DFT results

With DFT (PBEsol), we obtain for the (001) surface of TiW (P21/m) (15.4 Å film) a surface energy σ of 2.53 J m-2. Calculations on a neutral V_Ti center (next to 3 C and 3 N) in Ti3CN2 (No. 164) (supercell size: 24 atoms) with TPSS yield a density of states within about 0.4 eV of the Fermi energy of 0.243 states/eV per atom. Calculations on the (100) GaBP2 surface (No. 115) (t_film = 12.3 Å) with r²SCAN+rVV10 (remark: doubtful: it includes the strain energy of another functional's geometry) yield a surface energy σ of 1.17 J m-2. Calculations on rhombohedral ZnIn2S4 (No. 160) with PBE+D3 yield a ΔHf of -0.70 eV per atom. With DFT (PBEsol), we obtain for TiVSi4 (No. 38) a lattice parameter a of 3.551 Å, a cell parameter along the b axis of 3.453 Å, a unit-cell parameter c of 13.01 Å, a ρ of 4.396 g/cm^3, a mean nearest-neighbour distance of 2.467 Å and a minimum interatomic distance of 2.388 Å. With DFT-LDA, we obtain for ordered CsI0.5Br0.5 (No. 123) a B0 of 15 GPa. With PBE+D3(BJ), we obtain for a Br_Se center (site 1 of 7) in ordered W0.25Mo0.75S0.25Se1.75 (No. 156) (on 1 of 21 sublattice sites) a substitutional energy of 1.02 eV. With DFT (PBEsol), we obtain for a slab cut parallel to the (010) plane of PtGe (~7 Å thick, outermost Pt replaced by Pd) a mean nearest-neighbour distance of 2.464 Å, a vertical height h between the lowest and highest atoms of 5.474 Å and a distance from a substituent to the closest unsubstituted atom of the slab of 2.439 Å. With MS2, we obtain for the (010) ordered Ga0.75Al0.25P0.5As0.5 surface (No. 8) (t_film = 8.0 Å) a calculated minimum direct band gap of 1.761 eV. With DFT (PBEsol), we obtain for an In_Al center (11-fold site) in Sc3Ta3Al2N2 (No. 38) (on 1 of 6 sublattice sites) a density of states within about 0.4 eV of the Fermi energy of 0.545 states/eV per atom. Calculations on the (001) Ti2VN3 surface (No. 139) (t_film = 12.5 Å) with DFT (PBEsol) yield a density of states within about 0.2 eV of the Fermi energy of 0.528 states/eV per atom. With PBE0, we obtain for a neutral V_As center (next to 1 Al and 3 Ga) in Ga2AlAs3 (No. 156) (supercell size: 24 atoms) (remark: doubtful) a net spin magnetic moment per cell of 0.000 Bohr magnetons and a largest on-site spin moment of 0.000 Bohr magnetons.